DFT results

r²SCAN predicts that CoBe (space group Pm-3m) has a site-projected magnetic moment of Co of 0.51 Bohr magnetons and a site-projected magnetic moment of Be of -0.03 Bohr magnetons.

r²SCAN+rVV10 predicts that BaPt2SnBi (space group P21/m) has an occupation n_5p per Ba atom of 6.0, an occupied Ba 5p band center relative to the Fermi level of -13.65 eV, an occupation n_5d per Pt atom of 9.2, an occupied Pt 5d band center relative to the Fermi level of -3.25 eV, an occupation n_5s per Sn atom of 1.5 and an occupied Sn 5s band center relative to the Fermi level of -7.80 eV.

r²SCAN predicts that YTa(PO4)2(SO4) (space group Cc) has an occupation n_4d per Y atom of 1.1, a DOS-weighted average of E − E_VBM over occupied Y 4d states of -3.84 eV, an occupation n_5d per Ta atom of 2.4, a DOS-weighted average of E − E_VBM over occupied Ta 5d states of -5.11 eV, an occupation n_3p per P atom of 1.0 and a DOS-weighted average of E − E_VBM over occupied P 3p states of -5.10 eV.

r²SCAN gives ordered Ta0.25Nb0.75Mo2 (space group Immm) a spectral position of the reflectivity minimum of 550 nm and a reflectance at the dip of 55 %.

r²SCAN predicts that Ca2PdF6 (space group P42/mnm) has a modulus of rigidity (G) of 21.6 GPa, a Young's modulus of elasticity of 59.3 GPa, a Poisson's ratio (μ) of 0.37, a density of 3.63 g/cm³, a K of 73.8 GPa and a universal elastic anisotropy index of 5.6.

r²SCAN gives Sc3IrCu (space group Cmcm) a shortest Sc–Ir bond length of 2.74 Å and a shortest Sc–Cu bond length of 2.77 Å.

r²SCAN predicts that Ca3Ag2In7 (space group R-3m) has a width of the hyperbolic region of 0.00 eV and an absorptive part ε2 of the interband dielectric function averaged from 800 to 2500 nm of 43.

r²SCAN predicts that Sr2Au3Ge5 (space group Ibam) has a shortest Au–Ge bond length of 2.54 Å, a smallest germanium–germanium separation d_min of 2.63 Å and a shortest Sr–Ge bond length of 3.37 Å.

r²SCAN+rVV10 predicts that C4H9NO2S (space group P-1) has a principal component of the electric field gradient at the nitrogen site of 2.59 ×10²¹ V/m², an EFG asymmetry (N) of 0.38, a magnitude of CQ(N) of 1.28 MHz, a max. NQR freq. (N) of 1.08 MHz, a principal component of the electric field gradient at the sulfur site of -23.1 ×10²¹ V/m² and an EFG asymmetry (S) of 0.68.

r²SCAN predicts that CoNiCuAl (space group F-43m) has an atomic volume of 11.5 Å³ per atom.

r²SCAN predicts that Pd7Sn (space group Fm-3m) has a N_4d(EF) of Pd in states/(eV·Pd atom) of 1.07, a N_5s(EF) of Sn in states/(eV·Sn atom) of 0.098 and a N_5p(EF) of Sn in states/(eV·Sn atom) of 0.11.

r²SCAN gives Mn2Pt8P (space group P4/mmm) a CIELAB lightness of 81, a CIE 1976 a* coordinate of 2, a b* (CIELAB color) of -2 and a CIELAB chroma C* of 3.

r²SCAN+U predicts that Mn2GaCr3O8 (space group R-3m) has a principal component of the electric field gradient at the manganese site of 0.25 ×10²¹ V/m², an EFG asymmetry (Mn) of 0.00, a magnitude of CQ(Mn) of 1.97 MHz, a max. NQR freq. (Mn) of 0.591 MHz, a principal component of the electric field gradient at the gallium site of -2.68 ×10²¹ V/m² and an EFG asymmetry (Ga) of 0.00.

r²SCAN gives FeCoAl12 (space group Amm2) an atomic volume of 14.7 Å³ per atom.

r²SCAN gives Sc2HfB6 (space group P6/mmm) an unscreened Drude plasma energy of 5.11 eV, a minimum principal-axis bare plasma energy ħω_p,min of 4.55 eV, an energy of the lowest plasmon mode of 1.55 eV, a spectral width of the transmission window above the plasmon of 0.00 eV, a solar absorptance at zero transmittance of 47 % and a visible light transmission (VLT) through a 10 nm film of 38 %.

r²SCAN+U predicts that PbFePuO6 (space group P-31c) has an electron effective mass of 7.70 m_e.